Simulation summary

At the r2SCAN meta-GGA level, the (100) surface of CaPt2Si2 in P4/nmm (ending in CaPt2Si2 over CaPt2Si2) shows a tensile surface stress averaged over directions of 1.9 N/m.